N_O defect in amorphous Ga2O3, at an O site originally bonded to Ga at 1.83 Å, Ga at 1.91 Å, Ga at 1.92 Å by HISS (remark: a learned potential made the glass; not checked against measurements, and a related check on crystals missed; one site in one model) => E_CBM - E(-/+) 2.32 eV, E(-/+) - E_VBM 2.16 eV
HCOOH adsorbed on bare Si(100), with buckled dimers (p(2×2)), coverage 0.85 per nm², intact by r2SCAN+rVV10 (remark: at best metastable, as a reacted form is lower in r2SCAN+rVV10) => deformation energy of the substrate 0.35 eV, adsorbate deformation energy 3.31 eV, ΔE_int of the deformed adsorbate and slab -5.32 eV, change in nonlocal dispersion energy on adsorption -0.16 eV, ΔZPE_ads 0.03 eV, highest-frequency harmonic mode of the adsorbate 3619 cm-1
a 3-layer stack of MoSi2N4 in AbBcBbA BcCaCcB CbBaBbC stacking, sites lettered from the bottom, anions in capitals by rev-vdW-DF2 (remark: not checked against measurements) => interlayer spacing between layers 1 and 2 from the bottom (nearest atomic planes) 2.994 angstrom, interlayer spacing between layers 2 and 3 from the bottom (nearest atomic planes) 2.892 angstrom
gaseous MoO2Cl(OEt), name: chloro(ethoxo)dioxomolybdenum by ωB97M-V//ωB97X-D3(BJ) => Mo 4d weight in the excess-electron MO of the relaxed anion 62 %, O 2p weight in the excess-electron MO of the relaxed anion 22 %, Cl 3p weight in the excess-electron MO of the relaxed anion 8 %, fraction of the relaxed anion's excess-electron orbital outside the occupied free-atom shells 6 %, excess-electron orbital RMS radius (optimised anion) 1.6 angstrom
YPt2Sn [P63/mmc], r2SCAN structure by r2SCAN+SOC + Boltzmann transport with a constant mean free path (remark: the same calculation in r2SCAN missed its lab check; so anisotropic that a polycrystal's value can lie far from the mean) => apparent carrier concentration from the magnitude of the mean Hall coefficient at 295 K 1.89 ×10²² cm⁻³, ratio of Hall mobility to mean free path (in nm) at 295 K 2.08 cm2/V·s
electrode reaction [SnCl3(OH)2(H2O)]⁻ + 2 H⁺ + 2 e⁻ = [SnCl3]⁻ + 3 H2O in water by DLPNO-CCSD(T)/CBS//B3LYP-D4 plus ωB97M-V/SMD solvation with no outer waters (remark: the same calculation in ωB97M-V/SMD missed its lab check; the method's mean absolute error on like measurements is 0.29 V) => standard reduction potential E° versus the standard hydrogen electrode 0.47 V
cyclo[CCCHCHCHCH]* ⟶ cyclo[CCCCHCHCH]* + H* on Al3Ti(110) with Al termination by optB88-vdW//rev-vdW-DF2 (remark: the same calculation in rev-vdW-DF2 missed its lab check) => activation energy (E_a) relative to the adsorbed reactant state 1.72 eV
transition structure for the gas-phase conversion of Si(OCH3)3(CH2CH2CH3) and SiH3OH into Si(OCH3)2(OSiH3)(CH2CH2CH3) and CH3OH, singlet path; second reactant: a molecular model of a lone silanol, in its smallest model; surface modeled: silica by ωB97X-D3(BJ) => imaginary frequency magnitude 778 cm-1, Hirshfeld group charge Q of the atoms originating from the first reactant 0.09 e